Compound	System	Functional	Remark	Result
amorphous 1:3:6 indium-gallium-zinc oxide	O atom (bonded to 2 Ga and 1 Zn; to 3 Ga and 1 Zn without the defect; 2.16 Å from the defect) at an O vacancy (charge +2; the missing O was bonded to 1 Ga and 2 Zn; nearest metals Ga at 1.8 Å, Zn at 2.6 Å, Zn at 3.0 Å, Zn at 3.3 Å and Zn at 3.5 Å)	DFT-r2SCAN	not checked against measurements; a learned potential made the glass; includes a lasting rearrangement of the glass; without the cell's charged background, about 0.2 eV higher per unit of positive charge; with the core hole its sign may differ	initial-state O 1s core-level binding energy shift relative to the O average in the defect-free film 0.86 eV; initial-state ΔBE(O 1s) vs. the same atom without the defect 0.85 eV
the gas-phase dissociation Ir(PF3)2 → Ir(PF3) + PF3	-	B2GP-PLYP-D3(BJ)//ωB97X-D3(BJ)	not checked against measurements	D_0 1.64 eV